First-principles data

Within ωB97M-V/SMD//B3LYP-D4, Si-Br acid hydrolysis of Si(SiH3)3-Br with H3O⁺ (halogen-etched Si cluster model, aqueous) (3 further explicit waters, etchant at 1 mol/L, associative path) (remark: this method missed its lab check; the change with temperature is unreliable; rough, as its top isn't a saddle; probably too high, as the hydronium must stay beside the bond) is found to have a ΔG‡(80 °C, largest rise from reactants or any earlier minimum) of 101.3 kJ mol⁻¹, a per-bond log10 TST rate (rate in s⁻¹) for 1 M etchant at T = 80 °C of -2.1, a ΔG‡(160 °C, largest rise from reactants or any earlier minimum) of 117.5 kJ mol⁻¹ and a per-bond log10 TST rate (rate in s⁻¹) for 1 M etchant at T = 160 °C of -1.2. Within ωB97M-V/SMD//B3LYP-D4, the aqueous oxidation of the Si-Si bond of SiF2-Si on an edge of a ten-atom cage cut from silicon and capped with H, as on a (100) face (a cluster model of silicon) by peracetic acid (3 further explicit waters, etchant at 1 mol/L, multistep oxidation) (remark: this method missed its lab check; the change with temperature is unreliable) is found to have a ΔG‡(80 °C, largest rise from reactants or any earlier minimum) of 61.6 kJ mol⁻¹ and a per-bond log10 TST rate (rate in s⁻¹) for 1 M etchant at T = 80 °C of 3.8. Within ωB97M-V/SMD//B3LYP-D4, the aqueous cleavage of the Ge-Si bond of GeH2(SiH3)-SiH3 (a cluster model of SiGe) by H3PO4 (3 further explicit waters, etchant at 1 mol/L, direct path with no adduct) (remark: this method missed its lab check; the change with temperature is unreliable; ωB97M-V's barriers for Ge and SiGe are far above those from measured etch rates) is found to have a ΔG‡(80 °C, largest rise from reactants or any earlier minimum) of 196.8 kJ mol⁻¹, a per-bond log10 TST rate (rate in s⁻¹) for 1 M etchant at T = 80 °C of -16.2, a ΔG‡(160 °C, largest rise from reactants or any earlier minimum) of 212.5 kJ mol⁻¹ and a per-bond log10 TST rate (rate in s⁻¹) for 1 M etchant at T = 160 °C of -12.7. the breaking of the Si-O bond in a cluster model of SiO2, Si(OH)2F-OSi(OH)3, on reaction with HF2⁻ in the aqueous phase (3 further explicit waters, etchant at 1 mol/L, associative path) was studied in ωB97M-V/SMD//B3LYP-D4 (remark: this method missed its lab check; the change with temperature is unreliable), where its ΔG‡(80 °C, largest rise from reactants or any earlier minimum) equals 44.6 kJ mol⁻¹ and its per-bond log10 TST rate (rate in s⁻¹) for 1 M etchant at T = 80 °C equals 6.3.